Crystal  Space group  Case  Functional  Remark  Result
α-Al2O3  -  Sb-for-Al substitution (SbAl), neutral, 1e20 defects/cm³, averaged over directions  PBEsol (partly with r2SCAN force constants) + T-matrix and Boltzmann transport  the same calculation in r2SCAN missed its lab check; may not be converged in the phonon mesh  lattice thermal conductivity κL at 300 K in the mass-only approximation for defect scattering 28.0 W m⁻¹ K⁻¹; κL (300 K, defect IFC perturbation only) 29.9 W m⁻¹ K⁻¹
bare Pt(111) surface  -  one impact of a neutral 14.3 eV Xe atom, incident at 45° from the normal, on a line that passes 1.08 Å from Pt at the top and 1.87 Å from Pt at the top, slab at 0 K, depths below the host's highest atom, negative above it  r2SCAN molecular dynamics  one trajectory, not a mean  lattice kinetic energy of the slab at time 90.7 fs 1.38 eV; lattice kinetic energy of the slab at time 94.8 fs 2.28 eV; lattice kinetic energy of the slab at time 133.6 fs 3.43 eV; lattice kinetic energy of the slab at time 173.5 fs 3.01 eV; lattice kinetic energy of the slab at time 232.6 fs 1.94 eV; lattice kinetic energy of the slab at time 272.2 fs 2.15 eV
CH2CH(a) → C2H2(a) + H(a) on the Si-terminated (10-12) face of NbSi2  -  -  RPBE//rev-vdW-DF2  the barrier may be far too high, as the path may not begin at the reactant's lowest pose  activation energy (Ea) relative to the adsorbed reactant state 0.78 eV
Ga1 In1 O4 Zn1  P2/m  antisite Zn on the In sublattice (ZnIn), Ga and Zn ordered in rows, charge -1, on the In site with 6 O at 2.15 to 2.21 Å, atom: O with 1 Ga at 1.91 Å, 2 In at 2.18 to 2.20 Å and 1 Zn at 2.22 Å, 2.2 Å from the defect  r²SCAN  -  QTAIM atomic charge of O in the ground state -1.30 e; change in O Bader charge relative to the perfect crystal 0.00 e
gas-phase ion-pair formation e⁻ + Ti(CF3)(OMe)3 → Ti(OMe)3⁺ + CF3⁻ + e⁻  -  -  r2SCAN-D4//ωB97X-D3(BJ)  not checked against measurements  Eth (thermochemical, 0 K) 7.56 eV
Y-doped polar orthorhombic ZrO2 (Pca2₁) with Y on 6.25% of cation sites and charge-compensating vacancies on 1.56% of O sites  -  (001) film at -2% biaxial strain, one quasi-random Zr30Y2O63 cell, uniform polarization reversal with the polar and spacer layers swapping roles  HSE06 on r2SCAN+rVV10 geometries  not checked against measurements  polarisation switching barrier 34.5 meV per formula unit
V + Cs system (two neutral atoms in free space)  -  lowest electronic state found, relative to the separate atoms  scalar-relativistic MP2  not checked against measurements; less sure, as one determinant describes the pair poorly  interatomic potential at 1.5 Å 24.87 eV; interatomic potential at 1.6 Å 16.66 eV; interatomic potential at 2.2 Å 1.099 eV; interatomic potential at 2.4 Å 0.760 eV; interatomic potential at 2.6 Å 0.210 eV; interatomic potential at 2.8 Å -0.119 eV
Ge(111), with one H on each top Ge atom  -  etch step (*Ge)SiHF2 + H2O(g) → *GeH + SiHF2(OH)(g) (H2O breaking the last Si-Ge back bond), 1.25 nm² cell  r2SCAN+rVV10  this method missed its lab check on barriers  reaction barrier measured from the adsorbed initial state 1.10 eV; barrier height relative to the separated reactants 0.82 eV; E(TS) − E(adsorbed products) 1.90 eV; largest forward energy span between any two states of the reaction profile, including desorption 1.10 eV
wet-etch step in which liquid water breaks the SiH(OH)-Si bond on a Si(100)-like edge of the H-capped Si10 cage  -  3 further explicit waters, in pure water, direct path with no adduct  B3LYP-D4/C-PCM  this method missed its lab check  ΔG at 25 °C from the lower to the upper of the two points defining the ωB97M-V barrier 80.1 kJ mol⁻¹
CF3COOH on 1 ML H-capped Si(111) (one H atop each top Si)  -  coverage 0.87 per nm², intact  r2SCAN+rVV10  at best metastable, as a reacted form is lower in r2SCAN+rVV10  closest-contact distance between adsorbate H and surface H atoms not bonded to each other 1.79 angstrom; largest change in C-F bond length on adsorption -0.012 angstrom; largest change in O-H bond length on adsorption 0.007 angstrom; largest change in C-O bond length on adsorption -0.004 angstrom
hexagonal La2O3  -  Pd interstitial (Pd_i)  r²SCAN  the spin is unsure; a lower state may be missing  number of unpaired electrons in the +4 charge state 0.0; number of unpaired electrons in the +3 charge state 1; number of unpaired electrons in the +2 charge state 0.0; number of unpaired electrons in the +1 charge state 1; number of unpaired electrons in the 0 charge state 0.0; local magnetic moment on the Pd atom in charge state +3, within its PAW sphere 0.47 Bohr magnetons
hydroxyl-terminated monoclinic HfO2 (-111) (terminal OH: 2.3 nm⁻², bridging OH: 2.3 nm⁻², H2O: 2.3 nm⁻²)  -  surface Hf atom (bonded to 6 O, and to O of the adsorbate; 1.9 Å below the adsorbate-free surface's top heavy atom) beside reacted HCOOH (split into CHO2 (on Hf) and H (on O)), coverage 0.76 per nm²  HSE06 ΔSCF on r2SCAN+rVV10 geometries  its lab check passed, but had no case like this; other products may be lower; less sure for a transition metal in a compound  ΔBE(Hf 4f7/2) vs. the substrate peak 0.26 eV
the reaction CH3OH* + O* → CH3O* + OH* on Mo(110)  -  -  r2SCAN+rVV10//rev-vdW-DF2  the same calculation in rev-vdW-DF2 missed its lab check; a lower minimum lies just before the saddle  activation energy Ea (reference: reactants adsorbed separately) 0.15 eV
dissociative attachment process e + RuHF3 → H⁻ + RuF3 in the gas phase  -  -  ωB97M-V//ωB97X-D3(BJ)  not checked against measurements; a ground state's spin is unsure  Eth (thermochemical, 0 K) 1.55 eV
Al/F co-substituted polar orthorhombic HfO2, Al at 12.5% of the cation sublattice and F at 6.25% of the anion sublattice  -  stress-free, one quasi-random Hf28Al4O60F4 cell, single domain, axis 1 the long one and 3 along the polarization as counted from fluorite  r²SCAN  not checked against measurements; a more distorted form of the stress-free polar phase is lower  effective piezoelectric coefficient d33,f of a clamped film along c -5.11 pm/V
C  Fd-3m  W on a lattice site (WC), charge +1, 1 unpaired electron, no free-carrier scattering  r2SCAN + T-matrix and Boltzmann transport  this method missed its lab check on dopants that give free carriers; leaves out scattering by the defect's spin or reorientation; rough, as its electronic state depends on the k-points; the force constants are rough  phonon thermal conductivity at 300 K and a defect density of 1 × 10¹⁷ cm⁻³ 2300 W m⁻¹ K⁻¹; phononic thermal conductivity at 300 K with 1 × 10¹⁸ defects per cubic centimeter 2040 W m⁻¹ K⁻¹; phonon contribution to the thermal conductivity at 300 K with 1 × 10¹⁹ defects per cm³ 1180 W m⁻¹ K⁻¹; phononic thermal conductivity at 300 K with 1 × 10²⁰ defects per cubic centimeter 315 W m⁻¹ K⁻¹